Relaxed structures from a DFT study of Rh on Si's site at the perfect screw dislocation in Si (Fd-3m)

They can include metastable forms and reference structures, such as a clean host or a free molecule. Learned potentials proposed many of the starting structures, and made any amorphous part.

The defect in the dipole's cell (RhSi575, charge +1), relaxed in r2SCAN:
576
Lattice="20.3435 -18.8596 1.9249 19.8426 18.8596 -1.9245 0 0 15.3992" pbc="T T T"
Si 28.895 9.813 -0.947
Si 13.283 8.968 -0.696
Si 26.66 9.071 -0.726
Si 13.277 6.611 -0.627
Si 15.501 9.775 -0.558
Si 24.412 13.01 -0.575
Si 17.765 5.878 -0.462
Si 24.449 5.924 -0.522
Si 19.974 9.04 -0.496
Si 22.196 9.844 -0.534
Si 15.501 12.136 -0.532
Si 22.189 12.204 -0.488
Si 17.72 12.935 -0.453
Si 19.984 6.682 -0.447
Si 17.793 3.521 -0.316
Si 17.699 15.291 -0.325
Si 19.91 16.105 -0.301
Si 19.848 18.459 -0.054
Si 13.569 -0.452 0.049
Si 15.734 0.363 -0.026
Si 39.056 0.384 -0.002
Si 5.594 0.443 0.078
Si 28.819 0.522 0.306
Si 34.315 3.351 0.346
Si 24.653 -3.504 0.396
Si 13.502 -2.812 0.363
Si 5.482 2.788 0.357
Si 26.874 -2.698 0.538
Si 11.316 -3.702 0.646
Si 7.713 3.512 0.608
Si 11.306 -6.022 0.724
Rh 32.215 2.437 0.702
Si 7.708 5.887 0.703
Si 29.147 -6.662 0.834
Si 30.029 6.666 0.875
Si 30.02 9.026 0.93
Si 9.054 -6.687 1.047
Si 9.923 6.655 1.048
Si 9.925 9.02 0.966
Si 31.362 -5.89 1.172
Si 27.774 6.001 1.189
Si 12.16 9.767 1.185
Si 25.549 9.849 1.245
Si 31.349 -3.51 1.259
Si 12.203 2.678 1.349
Si 27.776 3.681 1.284
Si 14.409 5.845 1.342
Si 25.544 12.215 1.301
Si 6.762 -2.663 1.377
Si 16.631 6.645 1.438
Si 23.329 6.705 1.412
Si 16.625 9.005 1.382
Si 23.321 9.064 1.374
Si 18.846 9.805 1.428
Si 14.371 12.94 1.368
Si 4.544 -3.485 1.497
Si 33.559 -2.733 1.487
Si 25.586 2.793 1.548
Si 14.423 3.485 1.494
Si 21.109 5.903 1.484
Si 18.837 12.163 1.466
Si 21.055 12.968 1.459
Si 10.284 -0.549 1.604
Si 18.922 2.736 1.64
Si 21.136 3.544 1.621
Si 21.028 15.324 1.597
Si 33.457 -0.351 1.749
Si 25.518 0.432 1.848
Si 23.35 -0.382 1.921
Si 2.194 0.417 1.9
Si 12.402 0.354 1.885
Si 18.991 0.383 1.908
Si 35.701 0.367 1.896
Si 16.783 -0.431 1.956
Si 6.675 -0.337 2.025
Si 19.141 -16.122 2.176
Si 21.354 -15.309 2.199
Si 21.281 -3.543 2.21
Si 16.832 -2.786 2.19
Si 35.58 2.712 2.218
Si 21.342 -12.952 2.334
Si 19.083 -6.711 2.342
Si 14.618 -3.589 2.293
Si 23.493 -2.726 2.257
Si 4.354 3.575 2.283
Si 16.838 -12.265 2.376
Si 23.561 -12.149 2.409
Si 16.855 -9.891 2.429
Si 23.564 -9.789 2.441
Si 19.081 -9.075 2.385
Si 14.63 -5.947 2.426
Si 21.303 -5.901 2.352
Si 14.607 -13.109 2.473
Si 25.793 -6.626 2.513
Si 10.153 -2.773 2.514
Si 12.413 -9.095 2.631
Si 25.784 -8.982 2.578
Si 12.415 -6.745 2.636
Si 28.044 -3.49 2.581
Si 31.125 3.586 2.576
Si 28.028 -5.858 2.701
Si 8.811 2.869 2.654
Si 28.814 0.596 2.831
Si 31.119 5.908 2.776
Si 8.709 0.564 2.93
Si 28.894 9.83 2.912
Si 7.934 -5.866 3.038
Si 11.058 5.851 3.04
Si 32.507 -6.739 3.095
Si 28.923 2.909 3.148
Si 7.944 -3.497 3.155
Si 30.251 -2.76 3.211
Si 11.059 3.484 3.183
Si 13.282 6.636 3.227
Si 26.666 6.718 3.17
Si 13.277 8.999 3.157
Si 26.662 9.075 3.152
Si 24.444 5.931 3.337
Si 15.5 9.79 3.286
Si 22.194 9.836 3.312
Si 15.491 12.152 3.307
Si 24.409 13 3.263
Si 34.697 -3.552 3.405
Si 17.759 5.868 3.384
Si 19.979 6.674 3.398
Si 19.972 9.033 3.35
Si 22.187 12.196 3.358
Si 17.714 12.943 3.396
Si 36.919 -2.778 3.534
Si 3.394 -2.717 3.477
Si 15.566 2.698 3.474
Si 17.783 3.51 3.528
Si 24.464 3.574 3.469
Si 17.689 15.3 3.524
Si 22.253 2.767 3.569
Si 19.902 16.109 3.552
Si 26.783 -0.328 3.724
Si 3.24 -0.376 3.815
Si 36.873 -0.425 3.767
Si 15.606 0.354 3.833
Si 22.298 0.415 3.835
Si 32.488 0.411 3.825
Si 39.078 0.386 3.823
Si 19.831 18.461 3.818
Si 13.38 -0.458 3.932
Si 20.107 -0.402 3.86
Si 5.405 0.437 3.895
Si 22.486 -16.092 4.098
Si 17.979 -15.348 4.116
Si 17.953 -3.57 4.128
Si 20.165 -2.756 4.107
Si 30.39 -0.536 4.126
Si 24.643 -3.484 4.242
Si 13.488 -2.804 4.212
Si 5.469 2.797 4.207
Si 34.494 3.483 4.242
Si 17.992 -12.993 4.275
Si 24.684 -12.93 4.335
Si 20.215 -12.186 4.266
Si 20.215 -9.826 4.31
Si 15.754 -6.729 4.336
Si 22.439 -6.658 4.3
Si 17.972 -5.928 4.261
Si 13.52 -12.252 4.443
Si 15.752 -9.09 4.369
Si 22.438 -9.02 4.352
Si 24.661 -5.849 4.395
Si 26.862 -2.659 4.361
Si 32.255 2.731 4.395
Si 26.907 -12.148 4.507
Si 13.536 -9.896 4.508
Si 26.91 -9.792 4.518
Si 11.256 -3.527 4.461
Si 7.654 3.686 4.494
Si 11.265 -5.902 4.56
Si 7.668 6.005 4.567
Si 29.149 -6.682 4.687
Si 29.999 6.698 4.744
Si 29.139 -9.041 4.763
Si 9.929 9.026 4.817
Si 30.008 9.049 4.797
Si 9.047 -6.666 4.907
Si 9.92 6.668 4.894
Si 31.399 -6.014 5.008
Si 31.412 -3.693 5.076
Si 27.794 5.898 5.062
Si 12.158 9.777 5.061
Si 25.531 9.874 5.095
Si 6.772 -2.695 5.197
Si 12.213 2.648 5.227
Si 27.797 3.521 5.169
Si 14.409 5.832 5.189
Si 16.626 9.001 5.224
Si 23.313 9.067 5.226
Si 25.529 12.228 5.156
Si 14.38 12.919 5.233
Si 4.55 -3.502 5.334
Si 33.594 -2.792 5.348
Si 14.433 3.468 5.348
Si 21.099 5.906 5.334
Si 16.631 6.64 5.286
Si 23.317 6.708 5.264
Si 18.849 9.803 5.275
Si 18.842 12.163 5.31
Si 21.062 12.971 5.305
Si 25.576 2.791 5.406
Si 21.038 15.329 5.44
Si 8.689 0.533 5.451
Si 18.911 2.737 5.487
Si 21.122 3.55 5.47
Si 33.66 -0.428 5.649
Si 6.57 -0.371 5.729
Si 18.972 0.383 5.734
Si 25.69 0.443 5.668
Si 16.781 -0.434 5.76
Si 23.467 -0.373 5.765
Si 2.194 0.415 5.798
Si 35.829 0.366 5.751
Si 12.299 0.323 5.879
Si 19.135 -16.122 6.004
Si 21.355 -15.316 6.037
Si 16.825 -2.787 6.03
Si 14.614 -3.594 6.138
Si 21.292 -3.529 6.065
Si 23.508 -2.716 6.116
Si 35.665 2.706 6.091
Si 4.349 3.574 6.135
Si 21.345 -12.959 6.179
Si 16.874 -12.217 6.227
Si 19.096 -9.054 6.237
Si 19.093 -6.695 6.195
Si 21.313 -5.888 6.204
Si 14.653 -13.018 6.328
Si 23.566 -12.156 6.256
Si 16.874 -9.857 6.28
Si 23.563 -9.798 6.289
Si 14.63 -5.951 6.266
Si 25.789 -9.014 6.421
Si 12.406 -6.732 6.439
Si 25.787 -6.651 6.356
Si 28.013 -3.497 6.4
Si 8.818 2.755 6.362
Si 12.406 -9.09 6.454
Si 28.011 -5.865 6.542
Si 10.162 -2.883 6.507
Si 31.118 3.492 6.466
Si 30.367 -0.571 6.646
Si 31.131 5.861 6.583
Si 10.264 -0.577 6.782
Si 28.885 9.833 6.771
Si 7.917 -5.861 6.899
Si 30.26 -2.879 6.92
Si 11.04 5.844 6.883
Si 32.503 -6.728 6.992
Si 7.913 -3.495 7.035
Si 11.027 3.476 7.006
Si 26.648 6.733 6.983
Si 13.283 8.964 7.001
Si 26.652 9.083 6.98
Si 28.915 2.77 7.105
Si 13.277 6.608 7.072
Si 15.504 9.766 7.136
Si 24.411 13.009 7.126
Si 17.765 5.879 7.238
Si 24.437 5.93 7.182
Si 19.974 9.04 7.204
Si 22.196 9.843 7.167
Si 15.506 12.123 7.156
Si 22.188 12.204 7.212
Si 17.722 12.93 7.243
Si 34.706 -3.584 7.272
Si 3.413 -2.719 7.318
Si 15.584 2.706 7.335
Si 24.449 3.573 7.323
Si 19.984 6.681 7.254
Si 36.918 -2.783 7.396
Si 22.24 2.768 7.415
Si 17.796 3.522 7.386
Si 17.703 15.287 7.37
Si 19.913 16.103 7.396
Si 32.404 0.331 7.536
Si 22.291 0.413 7.642
Si 19.855 18.456 7.642
Si 13.57 -0.452 7.75
Si 3.372 -0.375 7.673
Si 20.085 -0.402 7.689
Si 26.672 -0.368 7.711
Si 36.874 -0.433 7.664
Si 15.735 0.363 7.675
Si 39.062 0.385 7.696
Si 5.595 0.441 7.777
Si 22.478 -16.09 7.951
Si 18.032 -15.34 7.975
Si 17.944 -3.564 7.976
Si 20.156 -2.754 7.953
Si 28.791 0.538 7.985
Si 18.009 -12.985 8.124
Si 20.227 -12.181 8.113
Si 22.439 -6.662 8.15
Si 17.965 -5.923 8.111
Si 24.649 -3.502 8.095
Si 13.503 -2.812 8.064
Si 5.479 2.786 8.054
Si 34.526 3.468 8.081
Si 24.685 -12.929 8.193
Si 20.222 -9.823 8.159
Si 15.75 -9.084 8.221
Si 22.442 -9.02 8.2
Si 15.746 -6.725 8.189
Si 24.661 -5.862 8.242
Si 26.87 -2.694 8.236
Si 32.309 2.648 8.228
Si 13.523 -12.232 8.295
Si 11.317 -3.7 8.347
Si 7.712 3.511 8.307
Si 26.901 -12.129 8.403
Si 13.522 -9.867 8.358
Si 26.906 -9.779 8.394
Si 11.306 -6.02 8.426
Si 7.706 5.885 8.402
Si 29.144 -6.671 8.532
Si 29.142 -9.035 8.614
Si 30.019 6.67 8.577
Si 30.022 9.03 8.639
Si 9.922 6.651 8.748
Si 9.923 9.014 8.665
Si 9.05 -6.672 8.758
Si 31.36 -5.905 8.872
Si 27.767 6.006 8.889
Si 12.159 9.757 8.885
Si 31.355 -3.531 8.961
Si 12.202 2.678 9.05
Si 27.759 3.687 8.979
Si 14.409 5.844 9.043
Si 25.547 9.85 8.954
Si 25.543 12.216 9.006
Si 6.762 -2.665 9.079
Si 16.631 6.645 9.139
Si 23.328 6.706 9.12
Si 16.624 9.004 9.083
Si 23.319 9.065 9.079
Si 18.846 9.805 9.128
Si 14.385 12.893 9.069
Si 4.542 -3.486 9.197
Si 33.587 -2.806 9.202
Si 25.576 2.796 9.248
Si 14.424 3.485 9.194
Si 21.108 5.903 9.189
Si 18.837 12.162 9.167
Si 21.055 12.967 9.159
Si 10.284 -0.549 9.305
Si 18.924 2.737 9.346
Si 21.138 3.546 9.333
Si 21.027 15.322 9.297
Si 33.48 -0.462 9.475
Si 25.509 0.434 9.55
Si 23.343 -0.38 9.623
Si 2.199 0.417 9.598
Si 12.403 0.353 9.585
Si 18.991 0.385 9.611
Si 35.705 0.355 9.592
Si 16.784 -0.43 9.658
Si 6.674 -0.339 9.726
Si 19.156 -16.121 9.869
Si 21.366 -15.306 9.895
Si 21.282 -3.538 9.91
Si 16.832 -2.785 9.89
Si 35.663 2.699 9.949
Si 21.345 -12.95 10.032
Si 19.09 -6.7 10.042
Si 14.62 -3.589 9.994
Si 23.493 -2.723 9.957
Si 4.355 3.575 9.982
Si 16.88 -12.223 10.075
Si 23.563 -12.147 10.107
Si 16.875 -9.863 10.129
Si 23.565 -9.789 10.141
Si 19.096 -9.058 10.085
Si 14.631 -5.945 10.126
Si 21.308 -5.894 10.052
Si 14.657 -13.028 10.169
Si 25.792 -6.627 10.211
Si 10.152 -2.773 10.215
Si 12.415 -9.093 10.332
Si 25.784 -8.983 10.277
Si 12.416 -6.744 10.337
Si 28.044 -3.496 10.275
Si 31.173 3.47 10.284
Si 28.028 -5.863 10.398
Si 8.809 2.869 10.354
Si 31.16 5.835 10.42
Si 28.814 0.561 10.504
Si 8.708 0.563 10.631
Si 28.903 9.814 10.625
Si 7.934 -5.865 10.749
Si 11.057 5.85 10.74
Si 32.508 -6.752 10.795
Si 28.928 2.864 10.81
Si 7.944 -3.495 10.861
Si 30.253 -2.775 10.906
Si 11.057 3.483 10.883
Si 13.281 6.634 10.928
Si 26.676 6.709 10.882
Si 13.277 8.997 10.86
Si 26.668 9.069 10.857
Si 24.452 5.929 11.042
Si 15.502 9.783 10.993
Si 22.191 9.838 11.015
Si 15.495 12.141 11.02
Si 24.407 13 10.966
Si 34.726 -3.618 11.104
Si 17.757 5.87 11.087
Si 19.977 6.676 11.101
Si 19.97 9.034 11.053
Si 22.185 12.197 11.06
Si 17.716 12.94 11.098
Si 36.929 -2.792 11.233
Si 3.393 -2.718 11.177
Si 15.565 2.698 11.176
Si 17.782 3.512 11.231
Si 24.488 3.573 11.187
Si 17.692 15.296 11.229
Si 22.269 2.768 11.279
Si 19.903 16.107 11.254
Si 26.782 -0.339 11.416
Si 3.24 -0.377 11.516
Si 36.888 -0.437 11.461
Si 32.516 0.349 11.52
Si 15.605 0.355 11.534
Si 22.302 0.416 11.541
Si 39.088 0.382 11.519
Si 19.83 18.458 11.521
Si 13.38 -0.459 11.632
Si 20.11 -0.4 11.563
Si 5.404 0.437 11.596
Si 22.488 -16.093 11.798
Si 18.033 -15.349 11.829
Si 17.955 -3.569 11.829
Si 20.166 -2.754 11.808
Si 30.395 -0.555 11.812
Si 24.644 -3.485 11.941
Si 13.488 -2.805 11.913
Si 5.467 2.796 11.909
Si 34.535 3.472 11.937
Si 18.006 -12.991 11.979
Si 24.684 -12.931 12.035
Si 20.225 -12.182 11.968
Si 20.221 -9.823 12.011
Si 15.756 -6.728 12.037
Si 22.441 -6.657 12
Si 17.974 -5.925 11.962
Si 13.543 -12.249 12.145
Si 15.757 -9.087 12.071
Si 22.443 -9.017 12.052
Si 24.663 -5.849 12.095
Si 26.863 -2.665 12.058
Si 32.322 2.668 12.116
Si 26.906 -12.149 12.207
Si 13.54 -9.894 12.21
Si 26.908 -9.795 12.218
Si 11.256 -3.528 12.161
Si 7.653 3.686 12.194
Si 11.266 -5.904 12.261
Si 7.667 6.005 12.268
Si 29.146 -6.688 12.386
Si 30.051 6.609 12.436
Si 29.137 -9.046 12.463
Si 9.929 9.027 12.518
Si 30.032 8.986 12.489
Si 9.053 -6.676 12.614
Si 9.919 6.669 12.594
Si 31.397 -6.028 12.707
Si 31.411 -3.711 12.772
Si 27.825 5.872 12.759
Si 12.158 9.778 12.762
Si 25.534 9.871 12.795
Si 6.77 -2.693 12.899
Si 12.212 2.649 12.926
Si 27.889 3.499 12.886
Si 14.408 5.833 12.891
Si 16.625 9.002 12.932
Si 23.315 9.066 12.926
Si 25.531 12.226 12.855
Si 14.378 12.922 12.943
Si 4.549 -3.501 13.035
Si 33.612 -2.867 13.025
Si 14.431 3.469 13.048
Si 21.102 5.906 13.035
Si 16.63 6.641 12.989
Si 23.321 6.707 12.966
Si 18.848 9.805 12.977
Si 18.842 12.164 13.013
Si 21.062 12.972 13.007
Si 25.637 2.784 13.114
Si 21.038 15.33 13.143
Si 8.688 0.533 13.152
Si 18.914 2.737 13.188
Si 21.128 3.55 13.173
Si 33.706 -0.531 13.302
Si 6.569 -0.369 13.431
Si 18.972 0.383 13.435
Si 25.711 0.436 13.374
Si 35.84 0.353 13.437
Si 16.781 -0.434 13.46
Si 23.48 -0.371 13.466
Si 2.193 0.414 13.499
Si 12.298 0.323 13.579
Si 19.155 -16.129 13.722
Si 21.367 -15.316 13.745
Si 16.825 -2.787 13.73
Si 14.614 -3.596 13.838
Si 21.296 -3.528 13.764
Si 23.513 -2.716 13.816
Si 35.643 2.688 13.818
Si 4.35 3.575 13.839
Si 21.348 -12.959 13.883
Si 16.88 -12.219 13.929
Si 19.098 -9.053 13.937
Si 19.095 -6.695 13.895
Si 21.315 -5.887 13.904
Si 14.663 -13.028 14.033
Si 23.568 -12.155 13.959
Si 16.878 -9.859 13.981
Si 23.564 -9.798 13.991
Si 14.63 -5.953 13.967
Si 25.791 -9.013 14.122
Si 12.407 -6.737 14.139
Si 25.79 -6.65 14.057
Si 28.017 -3.494 14.097
Si 8.818 2.756 14.062
Si 12.41 -9.097 14.155
Si 28.014 -5.863 14.241
Si 10.162 -2.883 14.206
Si 30.394 -0.564 14.327
Si 31.308 3.382 14.289
Si 31.173 5.785 14.309
Si 10.264 -0.577 14.481
Si 7.918 -5.862 14.598
Si 30.266 -2.872 14.61
Si 11.04 5.846 14.583
Si 32.502 -6.726 14.695
Si 7.914 -3.496 14.734
Si 11.026 3.478 14.705
Si 26.665 6.721 14.676
Si 29.007 2.751 14.865
Si 34.703 -3.578 14.987
Si 3.412 -2.719 15.02
Si 15.582 2.706 15.033
Si 24.473 3.568 15.015
Si 36.917 -2.783 15.098
Si 32.481 0.357 15.081
Si 22.256 2.766 15.109
Si 22.298 0.411 15.341
Si 3.37 -0.374 15.375
Si 20.089 -0.402 15.387
Si 26.697 -0.372 15.415
Si 36.868 -0.432 15.365
Si 22.481 -16.091 15.66
Si 18.017 -15.352 15.681
Si 17.945 -3.565 15.675
Si 20.157 -2.755 15.653
Si 18 -12.998 15.83
Si 20.219 -12.186 15.816
Si 22.439 -6.664 15.85
Si 17.965 -5.924 15.811
Si 24.687 -12.928 15.895
Si 20.218 -9.829 15.86
Si 15.75 -9.088 15.922
Si 22.44 -9.023 15.901
Si 15.746 -6.728 15.889
Si 24.661 -5.863 15.943
Si 13.532 -12.238 16.002
Si 26.902 -12.127 16.104
Si 13.525 -9.872 16.059
Si 26.909 -9.775 16.095
Si 29.144 -9.028 16.315
